Ag3TeSe3Br in R3m, No. 160 / r2SCAN+rVV10 / CBM effective mass: 0.25 m₀
Fr3RbTe2O8 in P-3m1 / r2SCAN meta-GGA / hole effective mass in the ab plane: 15 m₀ / hole effective mass along c: 5.1 m₀
CrGaSe3 in Cmc2_1, No. 36 / r2SCAN+rVV10 / stiffness matrix element C11: 117 GPa / stiffness matrix element C12: 17.5 GPa / stiffness matrix element C13: 35.7 GPa / stiffness matrix element C22: 43.0 GPa / stiffness matrix element C23: 12.5 GPa / stiffness matrix element C33: 134 GPa
FeGeOSe in P2_12_12_1, No. 19 / r2SCAN meta-GGA / average volume per atom: 17.8 Å^3/atom
In4SbTe3 in I4/mmm, No. 139 / r2SCAN+rVV10 / shortest In–Sb bond length: 3.02 Å / shortest In–Te bond length: 3.07 Å
GaAuMgCa in C2/m, No. 12 / r2SCAN meta-GGA / average volume per atom: 21.7 Å^3/atom
GaSe2 in P-1, No. 2 / r2SCAN+rVV10 / electron effective mass parallel to the layers: 0.43 m₀ / electron DOS mass m_de: 1.5 m₀ / effective density of states in the conduction band at 300 K: 4.7e+19 per cm³ / energy separation to the next conduction band: 0.35 eV / effective mass (holes): 2.3 m₀ / hole mass m_h along the layers: 1.9 m₀
VFe2Ni5 in Fmm2 / r2SCAN meta-GGA / electric field gradient (EFG) V_zz at vanadium nuclei: -2.02 ×10²¹ V/m² / asymmetry parameter of the electric field gradient at V: 0.93 / magnitude of the V quadrupole coupling constant: 2.54 MHz / highest nuclear quadrupole resonance frequency of vanadium: 0.493 MHz / electric field gradient (EFG) V_zz at iron nuclei: 2.59 ×10²¹ V/m² / asymmetry parameter of the electric field gradient at Fe: 0.83